Simulation summary

| crystal | symmetry | case | functional | remark | result |
|---|---|---|---|---|---|
| (10-10)-oriented LaO6SbTi surface | P-31c, #163 | outermost layer half a plane of La2O4, subsurface TiSb, from the bulk band edges | DFT (r2SCAN) | - | ionization energy 6.90 eV |
| AlN | - | Li–Mg complex (Li_Al–Mg_Al) | PBE0 | - | (0/+1) thermodynamic transition level above the valence band edge 0.72 eV; (-1/0) thermodynamic transition level above the valence band edge 1.29 eV; (-2/-1) thermodynamic transition level above the valence band edge 1.96 eV; (-3/-2) thermodynamic transition level above the valence band edge 3.09 eV |
| (11-20)-oriented B2Ru3Yb surface | P6/mmm, #191 | outermost layer half a plane of Ru, subsurface YbRuB2 | DFT (r2SCAN) | - | isotropic surface stress f (tensile positive) 0.4 N/m |
| w-BN | P6_3mc, #186 | P-for-N substitution | hybrid DFT (HSE06) | - | (0/+1) thermodynamic transition level above the valence band edge 0.30 eV; (0/+1) thermodynamic transition level below the conduction band edge 6.23 eV |
| LiBiF6 | R-3 | (01-12) surface, ending in half a plane of F over 2 F and LiBi | DFT (r2SCAN) | - | specific surface energy 0.16 J m⁻² |
| (100)-oriented C3Cr2Hf2 surface | C2/m, #12 | outermost layer Hf, subsurface Cr | DFT (r2SCAN) | - | workfunction 4.12 eV |
| (001)-oriented orthorhombic Nb2Ni4O9 surface | Pbcn, #60 | outermost layer half a plane of Ni, subsurface O, O, O, Nb, Ni, 3 O, Ni, Nb, O, O, O and 2 Ni, from the bulk band edges | r²SCAN+U | - | ionization energy 4.93 eV |
| P10Zn7 | Fdd2, #43 | Zn vacancy, site 16b at 0.11 0.29 0.67 | r²SCAN with HSE06 band edges | further charges may be stable | no. of unpaired e⁻ (charge -1) 1; no. of unpaired e⁻ (charge -2) 0.00 |
| (110)-oriented monoclinic MoO6Y2 surface | - | outermost layer half a plane of O, subsurface O, O, Mo, 2 O, Y, half a plane of O and Y, from the bulk band edges | DFT (r2SCAN) | - | ionization energy 8.08 eV |
| Mg2SnSiP4 | I-4 | P vacancy, in the growth that favours it most | r²SCAN with HSE06 band edges | - | formation energy with the Fermi level at midgap 2.33 eV |
| trirutile MgO6Ta2 | - | Cl-for-O substitution, site 4f at 0.31 0.31 0 | hybrid DFT (HSE06) | further charges may be stable | (-1/+1) thermodynamic transition level above the valence band edge 4.38 eV; (-1/+1) thermodynamic transition level below the conduction band edge 0.02 eV |
| CrVO4-type InPO4 | Cmcm | Cl on O's site, site 8f at 0 0.25 0.06 | r²SCAN with HSE06 band edges | - | no. of unpaired e⁻ (charge +1) 0.00; no. of unpaired e⁻ (charge 0) 1; no. of unpaired e⁻ (charge -1) 0.00 |